Simulation summary

At the r2SCAN+U level, K2CoSi3O8 in P1 shows a mean Bader charge (K) of 0.88 e, a mean Bader charge (Co) of 1.39 e, a mean Bader charge (Si) of 3.32 e and a mean Bader charge (O) of -1.64 e. According to r2SCAN meta-GGA, Zr2Au3Zn3 in R3m has a plasma frequency of 3.88 eV, a rms Fermi velocity of 6.90 ×10⁵ m/s, a resistivity times mean free path of 23.4 ×10⁻¹⁶ Ω m², a lowest plasma frequency of 3.73 eV, a highest plasma frequency of 3.96 eV and a resistivity times mean free path along best axis of 22.5 ×10⁻¹⁶ Ω m². According to r2SCAN meta-GGA, NiRh5 in Pmmm has a states at the Fermi level of 1.24 per eV per atom. At the r2SCAN+rVV10 level, Cs2USe3 in C2/m shows a mean Bader basin volume (Cs) of 38.7 Å³, a mean Bader basin volume (U) of 22.0 Å³ and a mean Bader basin volume (Se) of 39.0 Å³. According to r2SCAN+rVV10, Tl5Po2Cl in I4/mcm has a nearest neighbours (Tl–Cl) of 3.16 Å and a nearest neighbours (Tl–Po) of 3.25 Å. At the r2SCAN meta-GGA level, La2Pd3AuAs4 in P-4m2 shows an electrons per atom (filled shells, Au 5d) of 9.6, a band centre from the Fermi level (filled shells, Au 5d) of -5.23 eV, an electrons per atom (filled shells, As 4s) of 1.6, a band centre from the Fermi level (filled shells, As 4s) of -11.57 eV, an electrons per atom (filled shells, As 4p) of 3.6 and a band centre from the Fermi level (filled shells, As 4p) of -3.93 eV. According to r2SCAN+U+rVV10, Cs2SrVCl6 in Fm-3m has a distance to the next valence band of its spin of 0.00 eV. At the HSE06 hybrid DFT level, AuSnAsTe3 in P2_1/m shows a calculated least direct gap of 0.86 eV, a calculated band gap with spin-orbit coupling of 0.55 eV and a calculated least direct gap with spin-orbit coupling of 0.76 eV. At the r2SCAN meta-GGA level, BaSrW2O8 in I-4m2 shows a gap slope with pressure of -6.3 meV/GPa, a calculated gap slope with log volume of 0.38 eV, a calculated least direct gap slope with log volume of -0.25 eV and a hydrostatic bulk modulus of 60.7 GPa. According to r2SCAN meta-GGA, Ti2FeIrSb2 in R3m has an absorption of a small sphere in water (400 to 700 nm) of 7.7 μm²/μm³ and an absorption of a small sphere in water (700 to 1350 nm) of 2.2 μm²/μm³. According to r2SCAN meta-GGA, Ba3SrNb2O9 in P63/mmc has an electron mass (in the ab plane) of 1.9 m_e and an electron mass (along c) of 2.0 m_e. At the r2SCAN meta-GGA level, Sc2V3Ge4 in Pnma shows a formation energy of -0.7 eV/atom. At the r2SCAN+rVV10 level, Rb3Ac2BiSe6 in C2/m shows a mean Bader basin volume (Rb) of 29.3 Å³, a mean Bader basin volume (Bi) of 24.8 Å³, a mean Bader basin volume (Ac) of 26.1 Å³ and a mean Bader basin volume (Se) of 41.4 Å³. According to r2SCAN meta-GGA, O-phase Ti2NbAl has an interband ε2 (3 eV) of 20 and an interband ε2 (5 eV) of 7.3. At the r2SCAN meta-GGA level, Ce2S3F in Ibam shows a nearest neighbours (Ce–F) of 2.37 Å and a nearest neighbours (Ce–S) of 2.77 Å. According to r2SCAN meta-GGA, Ba4TiIrO8 in Cmmm has a gap slope with pressure of -18.8 meV/GPa, a calculated gap slope with log volume of 2.18 eV, a calculated least direct gap slope with log volume of 2.16 eV, a log moment slope with log volume of 0.19 and a hydrostatic bulk modulus of 116 GPa.